Relaxed structures from a DFT study of interstitial N near the interface of SiO2 on Si3N4

They can include metastable forms and reference structures, such as a clean host or a free molecule. Learned potentials proposed many of the starting structures, and made any amorphous part.

A periodic cell (H11N82O75Si97, charge -1), relaxed in r2SCAN:
265
Lattice="11.3 0 0 0 11.3 0 0.0291 0.0511 25.4063" pbc="T T T"
O 6.305 10.138 0.131
Si 6.873 8.617 0.242
N 1.798 6.462 0.34
Si 3.217 9.724 0.297
O 10.511 10.585 0.315
O 8.978 5.923 0.383
N 10.724 7.859 0.432
Si 9.64 2.253 0.681
O 4.993 5.924 0.798
N 4.19 8.363 0.812
O 11.096 2.941 0.928
N 1.677 9.262 0.865
Si 1.164 2.007 1.053
Si 6.125 4.802 1.091
N 3.78 11.143 1.075
N 8.315 3.102 1.289
Si 3.482 3.825 1.326
Si 5.514 10.913 1.273
Si 10.01 6.618 1.417
N 6.272 1.042 1.606
O 2.565 2.531 1.671
N 5.091 3.514 1.729
N 9.265 0.864 1.815
N 6.631 7.962 1.829
Si 10.625 11.124 1.879
N 11.204 5.502 1.998
Si 1.528 6.127 1.962
Si 7.781 1.598 2.068
N 0.684 0.875 2.21
N 2.717 4.957 2.335
N 7.112 5.282 2.437
Si 5.035 8.415 2.374
Si 1.309 9.187 2.566
Si 5.524 2.155 2.724
Si 8.044 3.894 2.803
N 10.986 9.764 2.844
N 5.213 10.057 2.792
N 9.156 7.114 2.903
H 10.273 9.05 2.948
Si 3.761 11.019 2.877
Si 7.4 6.927 2.959
N 1.483 7.538 3.07
N 7.082 2.545 3.406
Si 10.986 4.613 3.455
H 3.625 6.893 3.476
N 2.39 10.178 3.498
N 4.312 1.263 3.628
N 0.883 3.42 3.74
N 9.498 3.844 3.737
N 4.411 7.487 3.69
Si 0.713 1.688 3.827
Si 2.389 4.239 3.853
H 9.73 1.867 4.095
N 10.466 1.264 4.428
Si 9.666 6.72 4.54
N 11.17 5.995 4.636
N 6.833 7.384 4.583
N 2.426 5.666 4.731
Si 1.353 6.918 4.727
N 1.966 1.133 4.895
N 3.442 3.52 4.99
Si 3.531 1.857 5.109
N 8.444 5.554 5.11
Si 1.904 10.704 5.091
H 7.418 2.462 5.204
Si 5.25 7.207 5.165
Si 9.037 4.021 5.461
N 0.336 10.388 5.651
Si 10.289 0.29 5.764
Si 7.795 6.845 5.928
N 9.278 7.774 5.851
N 8.072 2.708 5.955
Si 3.318 4.985 5.965
N 4.88 5.66 6.02
N 1.862 7.698 6.211
N 3.093 10.134 6.218
N 8.923 10.671 6.264
H 10.862 5.006 6.369
H 5.566 10.677 6.393
N 5.076 8.271 6.559
N 4.186 1.531 6.68
N 10.185 4.308 6.652
Si 3.366 8.519 6.8
Si 9.305 9.08 6.9
Si 4.299 11.125 6.962
N 10.759 0.847 7.279
N 2.29 5.167 7.371
Si 5.804 5.265 7.44
N 7.015 6.548 7.401
Si 0.374 10.63 7.363
Si 7.484 2.481 7.551
N 6.077 3.539 7.647
Si 1.835 6.79 7.746
N 7.704 9.153 7.741
Si 7.989 10.891 7.751
N 6.807 0.866 7.909
Si 6.34 8.13 7.867
N 10.773 9.282 7.941
N 1.657 0.197 8.117
Si 4.686 2.547 8.093
Si 10.27 3.79 8.242
N 0.606 3.153 8.251
N 3.178 7.683 8.325
Si 0.553 1.486 8.385
N 8.953 2.701 8.484
Si 1.968 4.062 8.636
N 4.234 10.836 8.685
N 3.283 3.096 8.883
N 4.914 5.543 8.854
N 0.582 6.946 8.933
Si 5.676 0.368 9.239
N 8.891 11.151 9.18
Si 0.248 8.607 9.302
Si 2.605 10.968 9.429
Si 4.308 7.016 9.455
N 5.63 8.145 9.473
Si 9.43 1.449 9.573
N 10.22 4.861 9.585
H 5.271 4.975 9.615
N 5.109 1.858 9.708
N 11.11 1.239 9.922
N 1.705 9.541 9.856
H 9.437 4.703 10.204
N 1.712 4.835 10.163
Si 0.245 5.741 10.209
N 6.487 10.647 10.291
Si 3.578 2.298 10.428
N 2.428 0.995 10.647
Si 8.072 11.195 10.685
N 8.452 1.592 10.948
N 10.907 8.689 10.885
Si 5.882 9.146 10.857
N 3.867 6.5 11.042
H 8.797 7.056 11.044
Si 0.636 0.872 11.368
Si 2.925 5.027 11.36
Si 1.181 9.225 11.467
N 3.671 3.49 11.716
N 11.168 6.26 11.837
Si 9.973 7.551 11.771
O 7.066 8.764 11.935
N 4.478 9.178 11.913
N 8.717 10.798 12.245
Si 3.763 7.65 12.327
N 0.957 10.688 12.251
N 2.037 8.021 12.402
Si 9.103 1.243 12.489
N 10.81 1.637 12.492
O 2.235 5.431 12.786
Si 1.148 6.624 12.943
O 5.605 4.752 12.954
Si 7.451 9.976 13.007
N 6.082 11.074 13.021
Si 4.509 3.561 13.282
N 9.622 8.181 13.324
Si 4.608 10.261 13.319
H 10.184 9.008 13.514
O 3.263 11.132 13.507
O 7.956 1.722 13.563
O 5.334 2.227 13.586
N 4.652 7.075 13.77
Si 1.672 10.84 13.794
Si 6.485 1.176 13.924
Si 6.01 5.983 13.927
O 7.451 6.784 13.898
Si 0.018 2.097 14.074
O 1.312 3.099 14.124
O 0.937 0.715 14.526
O 10.08 3.27 14.47
O 0.826 6.92 14.514
Si 8.417 7.968 14.523
O 3.638 3.799 14.671
O 1.469 9.5 14.673
N 7.582 9.473 14.655
N 4.864 9.58 14.914
N 10.062 1.884 15.158
O 6.198 5.199 15.344
Si 4.51 7.957 15.256
Si 2.254 3.283 15.409
Si 1.504 8.088 15.437
O 6.405 0.571 15.45
Si 6.307 10.236 15.635
O 3.026 7.7 15.822
O 9.108 7.786 15.971
O 2.449 1.875 16.261
O 5.604 7.432 16.367
O 1.486 4.322 16.462
Si 6.319 6.004 16.734
Si 10.176 1.91 16.816
O 10.49 5.812 16.845
O 0.785 8.272 16.869
Si 9.294 6.807 17.241
O 0.081 0.957 17.334
O 8.736 1.399 17.324
O 6.21 10.032 17.26
Si 1.684 0.909 17.365
Si 0.141 4.611 17.361
O 7.806 6.144 17.369
O 10.462 3.347 17.482
O 1.98 10.581 17.482
O 5.463 5.149 17.768
Si 1.207 9.273 18.084
O 4.687 2.789 18.363
Si 7.957 1.79 18.65
O 7.28 3.266 18.603
O 2.259 1.573 18.742
Si 5.798 3.912 18.734
O 9.659 7.536 18.666
O 11.095 9.731 18.748
Si 5.837 10.786 18.651
O 4.364 0.148 18.761
O 6.786 0.743 18.889
O 0.524 5.005 18.884
Si 3.825 1.641 19.118
O 2.072 8.391 19.177
Si 9.979 8.869 19.543
O 9.02 1.564 19.839
O 8.567 9.614 19.794
O 6.029 9.817 19.951
O 5.718 4.603 20.192
O 3.812 6.546 20.198
Si 0.698 4.929 20.475
Si 2.47 7.447 20.45
O 3.933 2.115 20.664
O 1.815 3.785 20.735
O 1.278 6.409 20.885
Si 7.366 9.837 20.874
Si 4.814 5.603 21.079
O 10.607 8.751 21.053
Si 8.938 0.989 21.338
O 10.626 4.511 21.306
Si 3.124 3.232 21.5
O 7.649 11.298 21.57
O 10.226 0.068 21.666
O 2.85 8.424 21.705
O 3.962 4.544 21.973
O 5.768 6.527 21.981
O 7.28 8.683 22.012
Si 10.835 9.953 22.145
O 8.923 2.384 22.173
O 1.115 10.259 22.381
Si 10.035 3.533 22.498
O 2.669 2.439 22.812
Si 6.803 7.381 22.871
O 11.287 2.655 23.005
Si 2.181 9.184 22.952
O 8.08 6.455 23.273
O 10.129 9.431 23.5
Si 1.413 2.914 23.676
O 9.369 4.336 23.747
O 1.449 4.597 23.751
O 1.269 8.124 23.784
O 3.676 6.538 24.003
O 3.223 9.8 24.049
N 6.114 7.773 24.394
Si 8.33 5.358 24.452
Si 2.54 5.491 24.573
H 9.541 1.814 24.72
O 1.515 1.855 24.903
O 6.915 4.756 25.026
Si 4.702 7.162 25.133
Si 9.965 9.26 25.09
O 3.363 4.23 25.182
Si 1.076 7.979 25.377
O 8.446 8.882 25.364

A periodic cell (H11N82O75Si97, charge -1), relaxed in r2SCAN:
265
Lattice="11.3 0 0 0 11.3 0 0.0291 0.0511 25.4063" pbc="T T T"
O 6.308 10.155 0.142
Si 6.874 8.633 0.242
N 1.799 6.481 0.341
Si 3.215 9.742 0.306
O 10.506 10.596 0.312
O 8.996 5.909 0.367
N 10.722 7.869 0.421
Si 9.624 2.262 0.679
O 4.995 5.94 0.796
N 4.188 8.378 0.814
O 11.078 2.953 0.93
N 1.674 9.276 0.87
Si 1.15 2.022 1.045
Si 6.124 4.813 1.085
N 3.778 11.158 1.086
N 8.301 3.108 1.293
Si 3.477 3.837 1.318
Si 5.511 10.924 1.283
Si 10.011 6.622 1.406
N 6.266 1.053 1.617
O 2.555 2.544 1.658
N 5.087 3.525 1.725
N 9.258 0.872 1.817
N 6.632 7.976 1.831
Si 10.618 11.132 1.874
N 11.204 5.509 1.995
Si 1.526 6.138 1.959
Si 7.775 1.607 2.078
N 0.675 0.888 2.207
N 2.715 4.967 2.333
N 7.11 5.292 2.434
Si 5.033 8.425 2.375
Si 1.302 9.196 2.567
Si 5.517 2.169 2.727
Si 8.037 3.902 2.808
N 10.979 9.775 2.843
N 5.207 10.065 2.801
N 9.154 7.11 2.901
H 10.266 9.06 2.948
Si 3.756 11.028 2.881
Si 7.397 6.934 2.954
N 1.473 7.546 3.071
N 7.075 2.557 3.418
Si 10.982 4.615 3.45
H 3.627 6.892 3.468
N 2.382 10.188 3.498
N 4.303 1.275 3.629
N 0.881 3.425 3.736
N 9.495 3.844 3.738
N 4.409 7.489 3.687
Si 0.706 1.693 3.826
Si 2.384 4.247 3.85
H 9.722 1.857 4.097
N 10.463 1.269 4.442
Si 9.66 6.712 4.541
N 11.164 5.989 4.638
N 6.831 7.376 4.586
N 2.421 5.674 4.731
Si 1.341 6.921 4.723
N 1.958 1.139 4.898
N 3.431 3.527 4.993
Si 3.521 1.865 5.106
N 8.444 5.541 5.124
Si 1.894 10.71 5.089
H 7.423 2.443 5.237
Si 5.245 7.204 5.162
Si 9.042 4.007 5.467
N 0.33 10.391 5.657
Si 10.284 0.293 5.779
Si 7.791 6.837 5.931
N 9.274 7.766 5.854
N 8.092 2.687 5.977
Si 3.304 4.989 5.969
N 4.87 5.658 6.022
N 1.841 7.7 6.209
N 3.085 10.133 6.212
H 5.571 10.689 6.33
N 8.924 10.661 6.277
H 10.866 4.974 6.398
N 5.065 8.272 6.553
N 4.186 1.534 6.673
N 10.186 4.273 6.667
Si 3.351 8.515 6.793
Si 9.304 9.067 6.908
Si 4.31 11.123 6.923
N 10.745 0.832 7.305
N 2.262 5.161 7.372
Si 5.804 5.257 7.434
N 7.006 6.546 7.402
Si 0.37 10.624 7.367
Si 7.5 2.465 7.576
N 6.092 3.533 7.643
Si 1.808 6.787 7.743
N 7.7 9.144 7.753
Si 7.999 10.879 7.764
N 6.813 0.847 7.907
Si 6.325 8.126 7.863
N 10.773 9.276 7.951
N 1.648 0.192 8.125
Si 4.692 2.552 8.08
N 0.603 3.126 8.281
Si 10.266 3.758 8.264
N 3.157 7.674 8.313
Si 0.526 1.46 8.428
N 8.957 2.662 8.542
Si 1.96 4.051 8.643
N 4.245 10.824 8.642
N 4.905 5.529 8.842
N 3.302 3.115 8.891
N 0.573 6.951 8.949
Si 5.669 0.356 9.215
N 8.875 11.134 9.22
Si 0.255 8.616 9.319
Si 4.279 6.993 9.437
Si 2.636 10.944 9.395
N 5.591 8.129 9.458
N 10.208 4.853 9.581
H 5.253 4.962 9.606
Si 9.43 1.42 9.67
N 5.135 1.857 9.688
N 1.722 9.542 9.869
N 11.118 1.198 9.99
N 1.688 4.821 10.169
H 9.392 4.755 10.168
Si 0.225 5.737 10.211
N 6.424 10.614 10.285
Si 3.63 2.317 10.425
N 2.522 0.976 10.605
Si 7.999 11.135 10.679
Si 5.794 9.12 10.845
N 10.915 8.725 10.901
N 8.362 1.552 10.999
N 3.835 6.476 11.023
H 8.791 7.118 11.003
Si 0.867 0.932 11.343
Si 2.894 5.013 11.367
Si 1.19 9.253 11.487
N 3.665 3.49 11.741
N 11.132 6.27 11.83
Si 9.962 7.585 11.76
O 6.926 8.678 11.948
N 4.384 9.161 11.896
Si 3.729 7.607 12.318
N 1.012 10.732 12.261
N 8.517 10.707 12.259
N 2.011 8.011 12.417
N 0.145 2.082 12.472
Si 8.783 1.102 12.571
O 10.379 1.043 12.771
O 2.203 5.437 12.786
O 5.676 4.687 12.937
Si 1.105 6.623 12.945
Si 7.286 9.876 13.03
N 5.966 11.017 13.056
Si 4.515 3.577 13.324
N 9.593 8.218 13.307
Si 4.505 10.2 13.331
H 10.121 9.068 13.482
O 5.21 2.166 13.616
O 3.234 11.151 13.572
O 7.805 1.633 13.736
N 4.663 7 13.729
O 7.49 6.749 13.848
Si 1.651 10.838 13.838
Si 6.055 5.941 13.897
Si 6.305 1.087 14.021
Si 0.325 2.179 14.197
O 1.577 3.204 14.226
O 0.746 6.917 14.508
Si 8.413 7.944 14.517
O 0.966 0.71 14.643
N 7.479 9.394 14.673
O 1.431 9.479 14.678
O 3.802 3.928 14.786
N 4.758 9.477 14.901
N 10.377 2.634 15.118
Si 4.461 7.843 15.226
O 6.293 5.17 15.315
Si 1.462 8.06 15.438
O 6.221 0.46 15.524
Si 2.429 3.398 15.562
Si 6.181 10.115 15.663
O 2.971 7.578 15.763
O 9.136 7.76 15.946
O 2.563 1.943 16.342
O 5.569 7.355 16.332
O 1.623 4.424 16.589
Si 10.307 2.176 16.672
Si 6.351 5.964 16.712
O 10.518 5.79 16.847
O 0.804 8.281 16.891
O 8.817 1.653 17.099
O 0.105 1.054 17.209
Si 9.325 6.795 17.233
O 6.078 9.878 17.272
Si 1.688 0.961 17.373
O 7.826 6.149 17.363
Si 0.241 4.683 17.464
O 1.976 10.621 17.482
O 10.658 3.38 17.746
O 5.496 5.1 17.732
Si 1.219 9.309 18.091
O 4.684 2.798 18.384
Si 8.036 1.781 18.476
O 6.91 0.655 18.591
O 7.287 3.222 18.631
O 9.686 7.543 18.647
Si 5.849 10.774 18.614
Si 5.822 3.895 18.742
O 11.098 9.757 18.742
O 4.409 0.184 18.796
O 2.252 1.566 18.788
O 0.618 5.253 18.934
Si 3.822 1.655 19.144
O 2.083 8.438 19.199
Si 9.996 8.873 19.534
O 9.071 1.46 19.676
O 8.574 9.591 19.79
O 6.046 9.865 19.954
O 5.739 4.639 20.175
O 3.843 6.598 20.196
Si 0.749 5.037 20.517
Si 2.514 7.511 20.476
O 3.937 2.144 20.686
O 1.832 3.847 20.729
Si 7.384 9.867 20.865
O 1.349 6.485 21.004
O 10.627 8.761 21.045
Si 4.838 5.636 21.067
Si 8.979 1.007 21.213
O 10.663 4.601 21.309
O 7.674 0.05 21.503
Si 3.131 3.275 21.502
O 10.244 0.084 21.625
O 2.913 8.501 21.715
O 8.964 2.438 21.989
O 3.984 4.58 21.966
O 5.793 6.557 21.974
O 7.283 8.735 22.029
Si 10.845 9.974 22.127
Si 10.04 3.574 22.438
O 1.121 10.285 22.38
O 2.661 2.487 22.812
Si 6.813 7.419 22.871
O 11.273 2.69 22.984
Si 2.199 9.227 22.956
O 8.091 6.496 23.279
O 10.134 9.459 23.487
Si 1.394 2.944 23.666
O 9.321 4.327 23.694
O 1.435 4.626 23.756
O 1.29 8.155 23.782
O 3.676 6.558 24.001
O 3.227 9.845 24.063
Si 8.327 5.368 24.432
N 6.112 7.795 24.395
Si 2.538 5.512 24.569
H 9.524 1.828 24.715
O 1.49 1.879 24.891
O 6.913 4.774 25.019
Si 4.702 7.178 25.131
Si 9.964 9.273 25.075
O 3.361 4.25 25.177
Si 1.078 7.997 25.371
O 8.446 8.893 25.354

A periodic cell (H11N82O75Si97, net moment 1 μB), relaxed in r2SCAN:
265
Lattice="11.3 0 0 0 11.3 0 0.0291 0.0511 25.4063" pbc="T T T"
O 6.302 10.148 0.135
Si 6.869 8.628 0.239
N 1.794 6.472 0.336
Si 3.212 9.736 0.305
O 10.505 10.59 0.311
O 8.999 5.902 0.364
N 10.718 7.865 0.421
Si 9.63 2.258 0.678
O 4.993 5.929 0.784
N 4.185 8.37 0.81
O 11.083 2.951 0.93
N 1.672 9.271 0.87
Si 1.152 2.018 1.047
Si 6.125 4.806 1.075
N 3.775 11.152 1.085
N 8.302 3.104 1.284
Si 3.478 3.832 1.316
Si 5.508 10.918 1.279
Si 10.01 6.618 1.405
N 6.265 1.047 1.611
O 2.557 2.539 1.659
N 5.088 3.518 1.718
N 9.261 0.87 1.814
N 6.627 7.969 1.826
Si 10.619 11.128 1.874
N 11.205 5.507 1.995
Si 1.527 6.132 1.957
Si 7.775 1.601 2.068
N 0.676 0.883 2.207
N 2.717 4.963 2.332
N 7.109 5.288 2.425
Si 5.029 8.42 2.371
Si 1.302 9.192 2.568
Si 5.517 2.163 2.721
Si 8.037 3.898 2.797
N 10.979 9.772 2.846
N 5.206 10.059 2.797
Si 7.394 6.929 2.95
N 9.151 7.11 2.897
H 10.264 9.058 2.945
Si 3.756 11.023 2.881
N 1.475 7.542 3.07
N 7.076 2.553 3.408
Si 10.981 4.613 3.447
H 3.622 6.891 3.467
N 2.383 10.182 3.504
N 4.305 1.269 3.629
N 0.88 3.423 3.736
N 9.492 3.844 3.731
N 4.404 7.488 3.686
Si 0.708 1.692 3.823
Si 2.385 4.241 3.847
H 9.72 1.853 4.081
N 10.463 1.272 4.438
Si 9.658 6.716 4.534
N 11.162 5.992 4.637
N 6.827 7.379 4.582
N 2.418 5.667 4.732
Si 1.342 6.917 4.721
N 1.956 1.136 4.901
N 3.435 3.521 4.991
Si 3.523 1.858 5.105
N 8.439 5.547 5.114
Si 1.893 10.708 5.091
H 7.413 2.453 5.204
Si 5.243 7.206 5.158
Si 9.032 4.012 5.453
N 0.327 10.394 5.662
Si 10.281 0.296 5.769
Si 7.786 6.838 5.925
N 9.269 7.77 5.851
N 8.067 2.699 5.958
Si 3.309 4.983 5.961
N 4.869 5.661 6.022
N 1.85 7.695 6.212
N 3.076 10.135 6.229
N 8.918 10.67 6.268
H 10.86 4.985 6.366
H 5.557 10.673 6.399
N 10.179 4.288 6.65
N 5.065 8.27 6.557
N 4.176 1.528 6.683
Si 3.354 8.516 6.796
Si 9.294 9.074 6.897
Si 4.287 11.123 6.959
N 10.741 0.844 7.298
N 2.28 5.162 7.374
Si 5.794 5.264 7.436
N 7.006 6.547 7.403
Si 0.361 10.629 7.369
Si 7.471 2.48 7.549
N 6.065 3.536 7.649
Si 1.825 6.786 7.742
N 7.696 9.153 7.749
Si 7.982 10.889 7.745
N 6.799 0.861 7.915
Si 6.328 8.129 7.859
N 10.762 9.28 7.951
N 1.637 0.196 8.14
Si 4.676 2.542 8.088
Si 10.256 3.787 8.243
N 0.591 3.149 8.27
N 3.164 7.683 8.325
Si 0.535 1.484 8.397
N 8.931 2.705 8.505
Si 1.96 4.056 8.635
N 4.223 10.833 8.689
N 3.27 3.082 8.886
N 4.903 5.536 8.854
N 0.582 6.943 8.946
Si 5.667 0.363 9.236
N 8.88 11.159 9.186
Si 0.239 8.599 9.304
Si 4.294 7.01 9.446
Si 2.602 10.956 9.43
N 5.614 8.142 9.471
Si 9.407 1.457 9.591
N 10.22 4.848 9.591
H 5.275 4.978 9.615
N 5.103 1.851 9.711
N 1.697 9.54 9.873
N 11.092 1.255 9.958
H 9.378 4.804 10.146
N 1.708 4.819 10.172
Si 0.245 5.73 10.21
N 6.468 10.641 10.301
Si 3.576 2.291 10.423
N 2.422 0.983 10.668
Si 8.055 11.167 10.676
N 10.901 8.682 10.895
Si 5.858 9.137 10.851
N 8.436 1.57 10.986
N 3.856 6.495 11.04
H 8.792 7.047 11.048
Si 0.66 0.851 11.356
Si 2.926 5.017 11.361
Si 1.173 9.208 11.473
N 3.682 3.475 11.719
N 11.164 6.247 11.843
Si 9.971 7.537 11.774
O 7.029 8.736 11.941
N 4.453 9.187 11.918
N 8.706 10.742 12.232
Si 3.758 7.643 12.324
N 0.945 10.676 12.281
N 2.029 8.01 12.416
Si 9.088 1.157 12.49
N 10.79 1.602 12.564
O 2.23 5.41 12.79
O 5.625 4.753 12.923
Si 1.144 6.605 12.945
Si 7.432 9.935 13.01
N 6.082 11.067 13.044
Si 4.555 3.547 13.258
N 9.624 8.166 13.329
Si 4.596 10.257 13.327
H 10.185 8.992 13.516
O 5.442 2.255 13.598
O 3.241 11.136 13.555
O 8.069 1.593 13.703
N 4.659 7.058 13.755
Si 1.673 10.751 13.818
Si 6.021 5.972 13.912
O 7.467 6.762 13.897
Si 6.521 1.14 13.974
Si 0.163 1.919 14.071
O 1.326 3.03 14.087
O 0.828 6.869 14.527
Si 8.427 7.943 14.531
O 0.846 0.559 14.638
O 3.651 3.761 14.639
O 1.488 9.427 14.695
N 7.574 9.443 14.661
O 9.639 3.528 14.895
N 4.843 9.553 14.908
N 10.309 2.443 15.235
Si 4.515 7.922 15.247
O 6.196 5.171 15.323
Si 2.282 3.269 15.393
O 6.392 0.53 15.489
Si 1.519 8.014 15.465
Si 6.286 10.187 15.644
O 3.043 7.63 15.831
O 9.136 7.754 15.97
O 2.454 1.842 16.211
O 5.632 7.41 16.335
O 1.487 4.298 16.426
Si 6.332 5.977 16.714
Si 10.255 2.047 16.92
O 10.499 5.759 16.856
O 0.81 8.222 16.894
O 0.097 0.967 17.231
O 8.754 1.577 17.186
Si 9.307 6.775 17.244
Si 1.707 0.888 17.348
O 7.82 6.106 17.346
O 6.159 9.955 17.256
Si 0.23 4.661 17.44
O 1.968 10.565 17.47
O 5.462 5.142 17.749
O 10.623 3.361 17.757
Si 1.21 9.25 18.099
O 4.679 2.796 18.359
Si 7.956 1.798 18.566
O 7.269 3.262 18.607
Si 5.827 10.768 18.625
O 6.821 0.708 18.714
O 2.259 1.58 18.71
Si 5.79 3.919 18.735
O 9.673 7.507 18.662
O 11.085 9.716 18.724
O 4.369 0.16 18.754
O 0.686 5.178 18.891
Si 3.825 1.647 19.12
O 2.083 8.407 19.203
Si 9.977 8.85 19.539
O 9.046 1.491 19.712
O 8.558 9.583 19.771
O 6.028 9.844 19.946
O 5.721 4.618 20.183
O 3.831 6.567 20.21
Si 0.758 4.994 20.499
Si 2.506 7.481 20.488
O 3.925 2.115 20.662
O 1.844 3.814 20.719
Si 7.371 9.846 20.86
O 1.324 6.454 20.973
O 10.612 8.75 21.043
Si 4.829 5.617 21.088
Si 8.967 0.994 21.25
O 10.659 4.554 21.262
Si 3.136 3.244 21.507
O 7.664 11.329 21.503
O 10.24 0.069 21.61
O 2.897 8.474 21.719
O 8.955 2.42 22.026
O 3.985 4.547 21.977
O 5.792 6.538 21.977
O 7.277 8.712 22.013
Si 10.84 9.961 22.131
Si 10.045 3.561 22.439
O 1.118 10.271 22.364
O 2.662 2.452 22.809
Si 6.811 7.405 22.875
O 11.284 2.679 22.967
Si 2.191 9.216 22.96
O 8.094 6.49 23.274
O 10.126 9.457 23.486
Si 1.4 2.93 23.666
O 9.342 4.337 23.682
O 1.443 4.613 23.737
O 1.276 8.15 23.782
O 3.671 6.55 23.994
O 3.221 9.838 24.06
Si 8.333 5.364 24.43
N 6.108 7.789 24.389
Si 2.534 5.503 24.566
H 9.536 1.827 24.712
O 1.488 1.869 24.892
O 6.918 4.768 25.009
Si 4.697 7.171 25.126
Si 9.959 9.268 25.078
O 3.353 4.239 25.173
O 8.441 8.885 25.348
Si 1.073 7.992 25.374
